PtPTe (space group Pbcn); r2SCAN+rVV10; in-plane me* 0.74 mₑ; DOS effective mass md* of the conduction band 2.0 mₑ; effective conduction band density of states (300 K) 7.1e+19 cm⁻³; energy difference between the first and second conduction bands 0.00 eV; effective hole mass 1.2 mₑ; in-plane mh* 3.6 mₑ
Tl4PuCl7 (space group C2/m); r2SCAN+rVV10; in-plane me* 12 mₑ; DOS effective mass md* of the conduction band 13 mₑ; effective conduction band density of states (300 K) 1.1e+21 cm⁻³; CB1–CB2 separation within the CBM spin channel 0.12 eV; effective hole mass for density of states calculations 21 mₑ; effective density of states in the valence band at room temperature 2.3e+21 cm⁻³
CuGaF6 (space group C2/m); r2SCAN+rVV10; in-plane me* 12 mₑ; DOS effective mass md* of the conduction band 17 mₑ; effective conduction band density of states (300 K) 1.7e+21 cm⁻³; CB1–CB2 separation within the CBM spin channel 0.02 eV; effective hole mass 20 mₑ; in-plane mh* 42 mₑ
C12H8N2NaO8P (space group P-1); r2SCAN+rVV10; in-plane me* 9.6 mₑ; DOS effective mass md* of the conduction band 8.9 mₑ; effective conduction band density of states (300 K) 6.6e+20 cm⁻³; energy difference between the first and second conduction bands 0.00 eV; effective hole mass 32 mₑ; in-plane mh* 23 mₑ